First-principles data

[HSE06+D3] LaGaSe2 in Pm: calculated band gap = 0.86 eV
[r²SCAN] YCo4B in P6/mmm: elongation of the equilibrium shape = 1.03, flatness of the equilibrium shape = 1, share of the equilibrium shape on its main form of face = 45 %, mean surface energy of the equilibrium shape = 2.14 J/m², formation energy of a 5 nm particle = -0.008 eV per atom, sphericity of the equilibrium shape = 0.97